Crystal & Space group & System & Method & VBM depth below vacuum [eV] & lab value \\
\hline
ZnCu$_{2}$SiO$_{4}$ & C2/m & (010) slab, 7.0 Å thick & SCAN+rVV10 & 4.99 & - \\
ZnMgO$_{2}$ & I4$_{1}$/amd & (001) slab, 10.6 Å thick & DFT (PBEsol) & 4.53 & - \\
AlZnNO & Pca2$_{1}$ & (100) slab, 8.2 Å thick & DFT (PBEsol) & 5.67 & - \\
GaInP$_{2}$ & Cm & (010) slab, 4.0 Å thick & hybrid DFT (HSE06) & 5.93 & - \\
Ag2GeTe3 & Cmc21 & (010) surface, 11.4 Å film & DFT (r2SCAN) & 5.16 & - \\
Ga$_{3}$InSe$_{3}$S & - & neutral Se vacancy (next to 3 Ga) in a sheet, cell size N$_{atoms}$ = 48 & PBEsol+D3(BJ) & 5.54 & - \\
PdCsBr$_{3}$ & C2/m & (010) slab, 5.4 Å thick & DFT (r2SCAN) & 6.50 & - \\
Sc$_{2}$Se$_{3}$ & P2$_{1}$/m & (100) slab, 13.0 Å thick & DFT (r2SCAN) & 6.74 & - \\
CoScP & Pnma & (010) slab, 3.7 Å thick & HISS & 3.68 & - \\
K$_{3}$BAs$_{2}$ & C2/c & (110) slab, 6.3 Å thick & hybrid DFT (HSE06) & 3.29 & - \\
galena (PbS) & - & (110) slab, 8.3 Å thick & DFT (r2SCAN) & 4.75 & PbS (Fm-3m): ionisation energy = 5 eV (photoemission threshold) \\
NaIrS2 & P-3m1 & (10-10) surface, 9.4 Å film & hybrid DFT (HSE06) & 5.06 & - \\